Calculated properties

| Compound | Case | Method | Remark | Conduction band minimum below the vacuum level [eV] |
|---|---|---|---|---|
| CoIrCl6 | 2D slab | PBE | - | 5.32 |
| PtPdS4 | 2D slab, in-plane strain: -3%, biaxial | PBE | - | 5.06 |
| Bi2Te3 | sheet | LDA | - | 4.61 |
| WMoS2Se2 | 2D slab, in-plane strain: +1.5%, biaxial | HSE06@PBE | - | 3.67 |
| ordered Ga2Se1.5Te1.5 | 2D slab, lattice parameters set to Sb4Se3Te3 values | r²SCAN | doubtful: a control may not isolate what it is meant to, or may not be quite as described | 4.93 |
| Sb2Se2Te | 2D slab | LDA | - | 4.82 |
| ordered GeSe0.5Te0.5 | 2D slab, in-plane strain: +1.5%, biaxial | HSE06@PBE | - | 3.48 |
| SiV2MoO10 | sheet, +3% uniaxial strain in its plane, at right angles to a shortest lattice vector | PBEsol | - | 6.32 |
| ScSbSeTe2 | 2D slab | PBEsol | doubtful | 4.01 |
| GeSSe | 2D slab, in-plane strain: +2%, biaxial | PBE | doubtful | 6.04 |
| WSSe | 2D slab | rSCAN | doubtful | 3.34 |
| ordered PbS0.5Se0.5 | 2D slab | PBE | doubtful | 2.98 |
| HfPtS4 | 2D slab, in-plane strain: +0.5%, biaxial | PBEsol | - | 5.19 |
| HfSnS4 | 2D slab | PBEsol | - | 6.26 |
| Ta2MoS5Se | sheet | WC | doubtful | 5.72 |
| Zn2NI | 2D slab | PBE | doubtful | 3.86 |
| SnPt3S2Se6 | 2D slab, uniaxial Δa/a0 = +0.8%, with a the shortest lattice vector | PBEsol | - | 4.63 |
| In2S3 | sheet | LDA | - | 6.00 |
| MoS3 | 2D slab | PBE+U | - | 5.55 |
| ordered W0.5Mo0.5S2 | 2D slab, in-plane strain: +1.5%, biaxial | HSE06 | - | 4.27 |
| PtSe2 | 2D slab | LAK | - | 4.36 |
| Sb2Te3 | 2D slab, in-plane strain: +1%, biaxial | HSE06@PBE | - | 4.09 |
| ordered In0.5Ga0.5S | 2D slab, lattice parameters set to InGaSe2 values | MS2 | doubtful | 4.82 |
| ZrNCl | 2D slab | PBEsol | - | 4.67 |
| PbIn2Te4 | 2D slab, lattice parameters set to PbBi2Te4 values | HSE06 | - | 5.26 |
| ZrS2 | 2D slab | PBE+SOC | - | 5.31 |
| GeS | sheet | PBEsol | - | 3.31 |
| CrBr3 | 2D slab, in-plane strain: +1.5%, biaxial | WC | - | 4.91 |
| SnS2 | 2D slab, in-plane strain: +1%, biaxial | HSEsol | - | 5.07 |
| PbO | 2D slab, uniaxially strained in-plane by +2.4%, normal to a shortest lattice vector, remaining dimensions unchanged | PBE | - | 1.93 |
| BiSbS3 | 2D slab, lattice parameters set to BiSbSe3 values | r2SCAN+SOC | doubtful | 5.74 |
| BiCl3 | 2D slab | PBE | - | 4.43 |